rhombohedral InAlS3(11-20) surface (R3c, rhombohedral), slab thickness = 12.7 Å by DFT-PBEsol => valence band maximum below the vacuum level 6.39 eV
monoclinic GeSi3 (Cm, monoclinic), As replacing Ge (site 2 of 2), with 12.5% arsenic by DFT (LDA) => calculated energy separation between the highest filled and lowest empty states 0.000 eV
trigonal Pt2Ge (P31m, trigonal), Sb replacing Ge (site 2 of 2), 1/9 substitution by LAK (remark: doubtful: it includes the strain energy of another functional's geometry) => energy of substitution 0.70 eV
MoW2SeS5, sheet by hybrid DFT (HSE06) => calculated E_gap 2.27 eV
hexagonal zinc sulfide, neutral missing S atom, 36-atom supercell by hybrid DFT (HSE06) => calculated largest energy gap near the Fermi level 2.929 eV, calculated energy separation between the highest filled and lowest empty states 2.929 eV [measured: undoped ZnS (2H, P63mc): band gap = 3.91 eV (2 K, gap at Gamma)]
L12 Pd3Sn (Pm-3m), (111) surface, 9.2 Å film by DFT-PBEsol => work function Φ 4.84 eV
rhombohedral K2AlBZrO6 (R3m, rhombohedral) by MACE-MPA-0 (machine-learned potential) (remark: doubtful: the cell and its end members may not have kept one structure) => formation energy referenced to the R-3m phases of K2B2ZrO6 and K2Al2ZrO6 32.00 meV per atom
CdSiAs2, (11-20) film, about 8 Å thick (on the ordered crystal's own axes), with Bi for the outermost As by DFT-PBE => average nearest-neighbor distance 2.460 Å, thickness excluding van der Waals radii 8.313 Å, substituent–host NN distance in the slab 2.586 Å